crystal; system; method; remark; result
diffusion of Si along the fcc Al Σ5 (310)[001] symmetric tilt GB; -; GGA-PBEsol; the same calculation in r2SCAN missed its lab check; "activation energy including any defect formation (along [001]) 0.44 eV; activation energy including any defect formation (along [1-30]) 0.84 eV; activation energy in the easiest direction minus the bulk's -0.84 eV; activation energy in the easiest direction minus the bulk's, plus the segregation energy -1.04 eV"
the reactant complex of the gas-phase protolysis ZnCl2 + CH3CH(CH3)OH → Zn(CH3CH(CH3)O)Cl + HCl; singlet; PW6B95-D3(BJ)//ωB97X-D3(BJ); not checked against measurements; enthalpy at 298 K relative to the separated reactants -74.5 kJ/mol